LDA predicts that an atomically thin sheet of SSe$_{3}$W$_{2}$ (uniaxial strain ε$_{yy}$ = +1.6%, y in-plane and ⊥ shortest lattice vector) (remark: doubtful) has a valence band maximum below the vacuum level of 5.71 eV.
HSEsol gives an atomically thin sheet of F$_{8}$PbSn a valence band maximum below the vacuum level of 12.10 eV.
HSE06 predicts that an atomically thin sheet of SSeW (isotropic in-plane strain of +1%) (remark: doubtful) has a valence band maximum below the vacuum level of 6.21 eV.
r2SCAN gives an atomically thin sheet of Br$_{2}$Hg a valence band maximum below the vacuum level of 7.35 eV.